First-principles data

## hexagonal ScRuIn (P-62m, #189), (10-10) surface, 10.9 Å slab
PBEsol+DMFT results
largest local d moment surviving at long times in the paramagnet: 0.117 μB
highest instantaneous on-site magnetic moment of the d electrons: 1.487 μB
quasi-particle mass in units of the bare band mass: 1.096

## tetragonal Mg₄Au₅Cu (P4/mmm, #123), Mg-site Mn (14-fold site), doped with 12.5% manganese
PBEsol+DMFT results
largest local d moment surviving at long times in the paramagnet: 3.778 μB
highest instantaneous on-site magnetic moment of the d electrons: 3.867 μB

## hexagonal Ti₃Mn₃SiAs₂ (P-62m, #189), As-site Al, 1 out of 6
PBEsol+DMFT results
largest local d moment surviving at long times in the paramagnet: 1.725 μB
highest instantaneous on-site magnetic moment of the d electrons: 2.574 μB

## monoclinic NiV₂S₄ (C2/m, #12), (001) surface, 5.2 Å slab
PBEsol+DMFT results
largest local d moment surviving at long times in the paramagnet: 0.398 μB
highest instantaneous on-site magnetic moment of the d electrons: 1.876 μB
quasi-particle mass in units of the bare band mass: 1.469

## tetragonal Ni₂Cu (I4₁/amd, #141), (001) surface, 10.5 Å slab
PBEsol+DMFT results
largest local d moment surviving at long times in the paramagnet: 0.665 μB
highest instantaneous on-site magnetic moment of the d electrons: 1.023 μB
quasi-particle mass in units of the bare band mass: 2.975

## Fe2Ga3 (P-3m1), (0001) surface, 14.6 Å film
PBEsol+DMFT results
largest local d moment surviving at long times in the paramagnet: 1.803 μB
highest instantaneous on-site magnetic moment of the d electrons: 2.313 μB

## CaFe₂SiP, (100) thin film, roughly 8 angstroms thick
PBEsol+DMFT results
largest local d moment surviving at long times in the paramagnet: 1.480 μB
highest instantaneous on-site magnetic moment of the d electrons: 2.065 μB
quasi-particle mass in units of the bare band mass: 2.846

## triclinic Pt₇Ni₄ (P-1, #2)
PBEsol+DMFT results
largest local d moment surviving at long times in the paramagnet: 0.393 μB
highest instantaneous on-site magnetic moment of the d electrons: 1.058 μB
quasi-particle mass in units of the bare band mass: 1.617

## monoclinic CoPTe (P2₁/c, #14), (010) surface, 5.8 Å slab
PBEsol+DMFT results
largest local d moment surviving at long times in the paramagnet: 0.108 μB
highest instantaneous on-site magnetic moment of the d electrons: 1.356 μB

## monoclinic Mo₄Cr₂S₄AsSe₇ (Pm, #6), two solute atoms near each other
PBEsol+DMFT results
largest local d moment surviving at long times in the paramagnet: 1.090 μB
highest instantaneous on-site magnetic moment of the d electrons: 2.278 μB

## monoclinic Na₂MnSiO₄ (sodium manganese silicate) (Pc, #7), Na-site Sr (site 1 of 2), 1 out of 8
PBEsol+DMFT results
largest local d moment surviving at long times in the paramagnet: 4.838 μB
highest instantaneous on-site magnetic moment of the d electrons: 4.854 μB

## gamma2-Mn₅Al₈
PBEsol+DMFT results
largest local d moment surviving at long times in the paramagnet: 2.328 μB
highest instantaneous on-site magnetic moment of the d electrons: 2.858 μB

## FeAl (Imma)
PBEsol+DMFT results
largest local d moment surviving at long times in the paramagnet: 1.188 μB
highest instantaneous on-site magnetic moment of the d electrons: 2.005 μB
quasi-particle mass in units of the bare band mass: 3.188

## PbSnRu2O6 (R3)
PBEsol+DMFT results
largest local d moment surviving at long times in the paramagnet: 0.777 μB
highest instantaneous on-site magnetic moment of the d electrons: 1.423 μB

## Co₂Pt₂NiAl, (110) thin film, roughly 8 Å in thickness, outermost Al sites occupied by B
PBEsol+DMFT results
largest local d moment surviving at long times in the paramagnet: 1.741 μB
highest instantaneous on-site magnetic moment of the d electrons: 1.956 μB

## cubic Pd₂CuAs (Fm-3m, #225), neutral Cu-on-As antisite defect, calculated in a cell of 32 atoms
PBEsol+DMFT results
largest local d moment surviving at long times in the paramagnet: 0.019 μB
highest instantaneous on-site magnetic moment of the d electrons: 0.711 μB

## monoclinic TaV₅ (P2/m, #10)
PBEsol+DMFT results
largest local d moment surviving at long times in the paramagnet: 0.369 μB
highest instantaneous on-site magnetic moment of the d electrons: 1.909 μB
quasi-particle mass in units of the bare band mass: 1.308

## trigonal MnHfAs₂ (P-3m1, #164), As-site P (next to 3 Hf and 3 Mn), 1 out of 16
PBEsol+DMFT results
largest local d moment surviving at long times in the paramagnet: 3.703 μB
highest instantaneous on-site magnetic moment of the d electrons: 3.837 μB

## tetragonal Pt₅Ni₄ (I4/mmm, #139), (110) surface, 5.7 Å slab
PBEsol+DMFT results
largest local d moment surviving at long times in the paramagnet: 0.530 μB
highest instantaneous on-site magnetic moment of the d electrons: 1.073 μB
quasi-particle mass in units of the bare band mass: 2.033

## tetragonal Ti₄VN₄ (I4/m, #87)
PBEsol+DMFT results
largest local d moment surviving at long times in the paramagnet: 0.647 μB
highest instantaneous on-site magnetic moment of the d electrons: 1.956 μB
quasi-particle mass in units of the bare band mass: 1.446

## tetragonal La₂Co₃RuGe₄ (P-4m2, #115), neutral Co vacancy (site 2 of 3), calculated in a cell of 30 atoms
PBEsol+DMFT results
largest local d moment surviving at long times in the paramagnet: 0.394 μB
highest instantaneous on-site magnetic moment of the d electrons: 1.469 μB

## monoclinic NaCu₂H₂Se₂O₁₀ (C2/m, #12)
PBEsol+DMFT results
largest local d moment surviving at long times in the paramagnet: 0.466 μB
highest instantaneous on-site magnetic moment of the d electrons: 0.898 μB

## α-Ga4GeO8 (C2/m), Mo substituting for Ga (4-fold site), 25% Mo
PBEsol+DMFT results
largest local d moment surviving at long times in the paramagnet: 0.920 μB
highest instantaneous on-site magnetic moment of the d electrons: 1.810 μB

## Mo3VS6Se2 (P-6m2), Sb substituting for Mo (site 2 of 2), 1 in 9
PBEsol+DMFT results
largest local d moment surviving at long times in the paramagnet: 0.527 μB
highest instantaneous on-site magnetic moment of the d electrons: 1.834 μB

## triclinic V₂OF₄ (P-1, #2)
PBEsol+DMFT results
largest local d moment surviving at long times in the paramagnet: 1.960 μB
highest instantaneous on-site magnetic moment of the d electrons: 2.129 μB

## triclinic AuCoF₆ (P-1, #2), isolated sheet, 1-layer slab
PBEsol+DMFT results
largest local d moment surviving at long times in the paramagnet: 3.776 μB
highest instantaneous on-site magnetic moment of the d electrons: 3.804 μB

## rhombohedral LaIrNi₂ (R3m, #160)
PBEsol+DMFT results
largest local d moment surviving at long times in the paramagnet: 0.111 μB
highest instantaneous on-site magnetic moment of the d electrons: 1.048 μB

## trigonal Mo₂V₂S₃Se₅ (P3m1, #156), vanadium-site Fe (next to 6 Se), 1 out of 6
PBEsol+DMFT results
largest local d moment surviving at long times in the paramagnet: 0.551 μB
highest instantaneous on-site magnetic moment of the d electrons: 1.831 μB

## VPtS2Se2 (C2/m)
PBEsol+DMFT results
largest local d moment surviving at long times in the paramagnet: 0.825 μB
highest instantaneous on-site magnetic moment of the d electrons: 1.959 μB
quasi-particle mass in units of the bare band mass: 1.727

## hexagonal Sc₂Ni₃Ge (P6₃/mmc, #194)
PBEsol+DMFT results
largest local d moment surviving at long times in the paramagnet: 0.060 μB
highest instantaneous on-site magnetic moment of the d electrons: 1.018 μB
quasi-particle mass in units of the bare band mass: 1.200

## tetragonal La₂MnZnN (P4/mmm, #123), neutral Zn vacancy, calculated in a cell of 30 atoms
PBEsol+DMFT results
largest local d moment surviving at long times in the paramagnet: 3.414 μB
highest instantaneous on-site magnetic moment of the d electrons: 3.612 μB

## monoclinic HZn₂BO₄ (P2₁, #4), Zn-site Fe (site 2 of 2), 1 out of 8
PBEsol+DMFT results
largest local d moment surviving at long times in the paramagnet: 3.862 μB
highest instantaneous on-site magnetic moment of the d electrons: 3.880 μB